TbPo in Fm-3m, no. 225 was studied in r2SCAN+SOC, where its magnetic moment per atom equals 2.9 μ_B/atom.

Vanadium incorporated on the molybdenum sublattice in W2TiMoS8 in P3m1, no. 156 (on 1 of 4 sublattice sites) was studied in rVV10, where its energy of substitution equals 0.0 eV.

Iron incorporated on the nickel sublattice (FeNi) in double perovskite La2NiRuO6 (on 1 of 4 sublattice sites) was studied in GGA-PBEsol, where its electronic density of states near the Fermi level (within about 0.4 eV) equals 0.444 states/eV per atom, its spin polarisation near the Fermi level equals -59.89 %, its net μ_spin per cell equals 18 μ_B and its largest local spin magnetic moment μ_spin equals 3.601 μ_B.

Vanadium incorporated on the tin sublattice in stannite Cu2CoSnSe4 (on 1 of 4 sublattice sites) was studied in r²SCAN, where its energy of substitution equals -0.6 eV.

Zn substituting for Rh in TiRh3 in Pm-3m (1 in 24) was studied in vdW-DF3-opt1, where its electronic density of states near the Fermi level (within about 0.4 eV) equals 0.870 states/eV per atom.

Within r²SCAN, TaRhNi2 in P4/mmm, no. 123 is found to have an average volume per atom of 13 Å³/atom.

MgTa2Pd9 in P4/mmm, no. 123 was studied in HSE12s, where its electronic density of states near the Fermi level (within about 0.4 eV) equals 0.371 states/eV per atom.

Within PBEsol+DMFT, Ca2Ag2CuNi7 in Pm, no. 6 is found to have a max. long-lived d moment (PM state) of 0.264 μ_B, a max. d-shell μ_inst of 0.990 μ_B and a ratio of the quasiparticle effective mass to the band mass of 2.010.

Within SCAN+rVV10, ordered In0.25Ga0.75Se in Cm, no. 8 (remark: doubtful: it includes the strain energy of another functional's geometry) is found to have a ΔHf of -0.6 eV/atom.

Within BLYP, bismuth incorporated on the niobium sublattice (BiNb) in ferroelectric LiNbO3 in R3c, no. 161 (on 1 of 8 sublattice sites) (remark: doubtful: it includes the strain energy of another functional's geometry) is found to have an energy of substitution of 7.9 eV.

Within HISS, H substituting for O (site 1 of 4) in Sr3Sn2O7 in Cmcm (1 in 28) is found to have a calculated largest energy gap near the Fermi level of 4.032 eV, a calculated HOMO-LUMO gap of 1.056 eV, a net μ_spin per cell of 1 μ_B and a largest local spin magnetic moment μ_spin of 0.109 μ_B.

The (010) face of ordered Sn0.5Ge0.25Si0.25 in Pm, no. 6 (10.6 Å layer with hydrogen surface passivation) was studied in DFT-LDA, where its CBM depth below vacuum equals 3.6 eV.

An isolated sheet of As2Te3 was studied in optPBE-vdW, where its CBM depth below vacuum equals 4.4 eV.

Within GGA-PBEsol, U4Sb4Bi3As in I-42m is found to have a density ρ of 11.35 g/cc, a mean nearest-neighbour (NN) spacing of 3.056 Å, a cell parameter a of 6.053 Å, a cell parameter along the c axis of 17.09 Å, a mean nearest-neighbour (NN) distance of bismuth for a coordination number of 12 of 3.331 Å and a mean nearest-neighbour (NN) distance of arsenic for a coordination number of 12 of 3.319 Å.

Within BEEF-vdW, Ti2NbMn3 in P4/mmm, no. 123 is found to have an electronic density of states near the Fermi level (within about 0.4 eV) of 1.053 states/eV per atom.

Within PBEsol+DMFT, the (001) face of CrSbS3 in Pnma, no. 62 (t_film = 12.5 Å) is found to have a max. long-lived d moment (PM state) of 3.131 μ_B and a max. d-shell μ_inst of 3.339 μ_B.

Antimony incorporated on the arsenic sublattice (SbAs) (8-fold site) in WAs2 in C2/m, no. 12 (on 1 of 24 sublattice sites) was studied in PET-MAD-S 1.6 (machine-learned potential), where its energy of substitution equals 0.6 eV.

Within HSE12s, the (001) face of Ga2Al5N7 in C2/m, no. 12 (t_film = 12.8 Å) is found to have a CBM depth below vacuum of 2.7 eV.

The (100) face of Zn3SSe2 in I-4m2, no. 119 (t_film = 5.9 Å) was studied in HSE, where its calculated band-gap energy equals 3.0 eV.

The (010) face of SrAuSbSe3 in P2_1/m, no. 11 (t_film = 4.0 Å) was studied in GGA-PBEsol, where its mean nearest-neighbour (NN) spacing equals 2.586 Å, its vertical distance between the film's topmost and bottommost nuclei equals 3.703 Å and its shortest interatomic contact equals 2.446 Å.

Within GGA-PBEsol, the (001) face of Ti2TaNb8 in C2/m, no. 12 (t_film = 12.3 Å) is found to have an electronic density of states near the Fermi level (within about 0.2 eV) of 1.483 states/eV per atom.

Ag substituting for In (site 1 of 2) in epsilon-InSe in P-6m2 (1 in 16) was studied in HSE06+D3(BJ) (remark: doubtful: it includes the strain energy of another functional's geometry), where its energy of substitution equals 2.4 eV.

WRh3 in Pm-3m, no. 221 was studied in PET-OMAD-S (machine-learned potential), where its polycrystalline longitudinal sound velocity equals 5.904 km/s, its polycrystalline shear wave velocity equals 3.338 km/s and its θD^el equals 460.0 K.

Within optB88-vdW, MgIn2P2 in P63/mmc is found to have an electronic density of states near the Fermi level (within about 0.4 eV) of 0.094 states/eV per atom.